{"compound": "amorphous SiO₂ surface model (OH coverage = 4.1 nm⁻²)", "system": "band of the bend of CH bonded to two C and Hf (mixed with the C-C stretch of CH bonded to two C and Hf; the 4th highest in wavenumber of 6 such; 2 modes per cell) at the reacting site after the step O-H* + (O)2Hf(C5H5)(NMe2)* → (O)3Hf(C5H5)* + HNMe2 (earlier: HfCp(NMe2)3 binds at O-H and loses NMe2 as HNMe2, then the grafted group loses NMe2 as HNMe2 to another O-H), A_cell = 1.5 nm²", "method": "r2SCAN+rVV10", "remark": "not checked against measurements; one small patch, and a learned potential made the glass; the product may have lower forms", "IR intensity per cell with the field normal to the surface [km/mol]": 7.5}